Simulation summary

Compound, Space group, Theory, Result
Sn4RhMg, I4/mcm, DFT-r2SCAN, Rh–Sn nearest-neighbor distance 2.86 Å; Mg–Rh nearest-neighbor distance 2.92 Å
ZrRb2Br8, C2/m, r²SCAN+rVV10, electron effective mass along a 0.49 m0
CrZnBi2O6, P1, r²SCAN+U, hole mass m_h at 6 degrees from [01−1] 1.4 m0; hole mass m_h at 12 degrees from [1−1−1] 3.6 m0; hole mass m_h at 11 degrees from [111] 15 m0
ZnRhYSi2, I-4m2, DFT-r2SCAN, main component V_zz of the EFG tensor at Y 1.17 ×10²¹ V/m²; EFG asymmetry parameter η at the Y site 0.00; main component V_zz of the EFG tensor at Rh -3.61 ×10²¹ V/m²; EFG asymmetry parameter η at the Rh site 0.00; main component V_zz of the EFG tensor at Zn 0.67 ×10²¹ V/m²; EFG asymmetry parameter η at the Zn site 0.00
VCa2F8, C2/m, DFT-HSE06, calculated lowest direct bandgap 3.69 eV
Ni2Ru, C2/m, DFT-r2SCAN, elastic constant C46 13.1 GPa
Bi2In5Mg4, P-1, DFT-r2SCAN, In 5s PDOS at E_F (states/eV/In atom) 0.10; In 5p PDOS at E_F (states/eV/In atom) 0.41; Bi 6s PDOS at E_F (states/eV/Bi atom) 0.033; Bi 6p PDOS at E_F (states/eV/Bi atom) 0.45
AuPd5Sr8, I-4, DFT-r2SCAN, incompressibility 34 GPa
CrAuGeSe3, Cmcm, DFT-r2SCAN, calculated slope of the minimum direct gap vs. ln(V/V_0) 3.30 eV; logarithmic volume derivative of the magnetic moment 0.38; bulk modulus (K) 51.9 GPa
Pt3NbLa2Ge4, P-4m2, DFT-r2SCAN, D(E_F) with spin-orbit interaction 0.36 per eV per atom
ZnAl2Se4, I-42m, DFT-r2SCAN, 3d orbital population per Zn atom (occupied states) 10; centroid of the occupied Zn 3d PDOS (E_VBM = 0) -6.30 eV; 3p orbital population per Al atom (occupied states) 1.6; 4p orbital population per Se atom (occupied states) 4.7; centroid of the occupied Se 4p PDOS (E_VBM = 0) -2.31 eV
MoTi, Cmmm, DFT-r2SCAN, "plasma frequency 5.08 eV; v_F,rms 3.79 ×10⁵ m/s; bulk resistivity × electron mean free path 7.79 ×10⁻¹⁶ Ω m²; minimum plasma frequency 3.73 eV; maximum plasma frequency 5.65 eV; electrical resistivity times electron mean free path (ρ·λ) for transport along the best axis 6.43 ×10⁻¹⁶ Ω m²"
Pd12Ag3Al, P4/mmm, DFT-r2SCAN, density of electronic states at ε_F 1.02 per eV per atom
Sc2MnTeO8, Cmmm, r²SCAN+U, m_e* 1.50 m0
IrSc4Sb, P21/m, DFT-r2SCAN, saturation magnetic polarisation J_s 0.10 T; spin polarization P at the Fermi energy 21 %
Cu2Ge, I4/mmm, DFT-r2SCAN, density of electronic states at ε_F 0.29 per eV per atom
C13H14BClN4O4, P-1, r²SCAN+rVV10, m*_DOS (electrons) 4.9 m0; electron effective density of states (Nc) at 300 K 2.7e+20 cm⁻³; ΔE to next CB 0.06 eV; hole effective mass m_p* 18 m0; valence-band density-of-states effective mass 11 m0; effective DOS N_v (T = 300 K) 9.1e+20 cm⁻³
InZnAu2Sr, I-4m2, DFT-r2SCAN, small-sphere absorption in water over the 400–700 nm range 28 μm²/μm³; small-sphere absorption in water over the 700–1350 nm range 4.6 μm²/μm³
BiSn2In, I4/mmm, r²SCAN+rVV10, width of the photon-energy range with hyperbolic dispersion 0.00 eV; average interband contribution to Im(ε) in the 800–2500 nm range 63
FeVP2O8, P21/m, DFT-HSE06, calculated lowest direct bandgap 2.34 eV
ThNa2KF8, I-4m2, DFT-r2SCAN, resistivity–mean free path product along the worst axis 776 ×10⁻¹⁶ Ω m²; spin polarization P of the electric current -100 %
Bi2TlKCs2, Ibam, r²SCAN+rVV10, E_f -0.47 eV/atom
MgGeF6, Fm-3m, DFT-r2SCAN, average Mg Bader charge 1.82 e; average Ge Bader charge 2.87 e; average F Bader charge -0.78 e
Li4GeO4, Cmcm, r²SCAN shifted to the HSE06 gap, n_a(589 nm) 1.69; refractive index along the b axis at 589 nm 1.65; refractive index n in the crystallographic c direction at λ = 589 nm 1.67
GaInNiO4, Imma, r²SCAN+U, mean atomic spin moment of nickel including its induced spin density 2 μ_B
ordered CaBr0.5Cl1.5, C2/m, r²SCAN+rVV10, m_e* 0.92 m0
CsUO3, Pm-3m, r²SCAN+U, 2p orbital population per O atom (occupied states) 4.7; centroid of the occupied O 2p PDOS (E_VBM = 0) -2.22 eV
IrLaSr2O6, P21/c, DFT-HSE06, calculated energy gap 1.07 eV
CaMo2O2(PO4)2, C2/c, DFT-HSE06, calculated lowest direct bandgap 1.72 eV
V3Ta2Ge, P63/mmc, DFT-r2SCAN, 5d orbital population per Ta atom (occupied states) 4.0; mean energy of the filled tantalum 5d states measured from the Fermi level -1.82 eV; 3d orbital population per V atom (occupied states) 4.0; mean energy of the filled vanadium 3d states measured from the Fermi level -1.45 eV; 4s orbital population per Ge atom (occupied states) 1.3; mean energy of the filled germanium 4s states measured from the Fermi level -9.58 eV
Al2Au4CuLa, R-3m, DFT-r2SCAN, small-sphere absorption in water over the 400–700 nm range 23 μm²/μm³; small-sphere absorption in water over the 700–1350 nm range 3.5 μm²/μm³
NaLiPuCl5, C2/c, r²SCAN+U, m(Pu) 4.72 μ_B